Compound; Space group; Case; Method; Remark; Result
AlCsCl4; No. 62; (1 0 0) face, top layer Cl, then Cs; r2SCAN+rVV10; -; specific surface energy 0.2 J/m^2
perovskite SnSrO3; No. 62; substitutional fluorine impurity at the oxygen site, site 4c at 0.49 0.25 0.57; HSE; further charges may be stable; "ε(0/1+) − Ev 3.51 eV; Ec − ε(0/1+) 0.02 eV"
NH4SnSO4F; No. 14; (1 0 0) face, top layer F (out of HSF), then Sn, H, O, NHO2, HS (out of HSF) and H, from the bulk band edges; HSE; -; ionization energy 6.7 eV
BaSi6ON8; No. 44; substitutional potassium impurity at the barium site, in the growth that favours it most; r2SCAN with HSE06 band edges; further charges may be stable; formation energy with the Fermi level at midgap 0.15 eV